Computed values

Formula  Symmetry  Method  Formation enthalpy [eV atom⁻¹]
Al4Pd2Cu  Cmmm  optB88-vdW  -0.57
TlSbBr6  C2/m  GGA-PBEsol  -0.64